Computed values

rhombohedral ordered Hf0.5Ti1.5CN (No. 166), neutral Ti vacancy (V_Ti) (next to 3 C and 3 N), pure-element reservoirs, 32-atom supercell | r²SCAN+D3(BJ) | formation enthalpy 6.47 eV
TaW2B4 (Immm), neutral B vacancy (9-fold site), 35-atom cell, from the pure elements | DFT (PBEsol) | formation enthalpy 0.49 eV